cubic ordered In0.75Al0.25As [P-43m, No. 215], Pt_Al center, an ordered alloy | DD-RSH-CAM | shortest Pt–As bond length, q = +2: 2.41 Å | off-center displacement of Pt (charge state +2): 0.09 Å | shortest Pt–As bond length, q = +1: 2.41 Å | off-center displacement of Pt (charge state +1): 0.24 Å | shortest Pt–As bond length, q = 0: 2.42 Å | off-center displacement of Pt (charge state 0): 0.23 Å